Crystal & Space group & Case & Method & Remark & Excess energy over the bulk crystal (0 K) [eV/atom] & Excess energy per nominal surface area (0 K) [J/m²] \\
\hline
CTa & Fm-3m & free-standing (100) slab, 1.79 nm thick,, 8 atomic layers & r²SCAN & not checked against measurements & 0.128 & 1.64 \\
CW & P-6m2 & isolated [0001] nanowire with a diameter of 1.59 nm, made, 54 atoms per repeat, as W27C27 & r²SCAN & not checked against measurements; magnetic here, unlike the bulk, perhaps spuriously & 0.617 & 3.76 \\